Formula & Space group & Case & Theory & Calculated bandgap energy [eV] \\
\hline
KNbO$_3$ & Amm2 & -1.6% biaxial strain parallel to (010) & PBEsol & 1.99 \\
MgLaScPt$_2$ & F222 & - & HSE12s & 0.00 \\
K$_2$LiAs & R3m & keeping the K$_2$LiSb lattice & revPBE0 & 1.54 \\
YScAu4 & C2/m & - & HSE06 & 0.00 \\